## amorphous InGaZnO4 with a low mass density of 5.24 g cm⁻³, O atom (bonded to 2 In and 1 Ga; 3.53 Å from the defect) at interstitial H (charge +1; as a hydroxyl; nearest metals Ga at 2.4 Å, In at 2.6 Å, Zn at 3.2 Å, Zn at 3.4 Å and Ga at 3.8 Å)
HSE06 on r2SCAN geometries results
remark: such values missed their lab check; a learned potential made the glass; the structure isn't a minimum in HSE06
¹⁷O C_Q: 4.87 MHz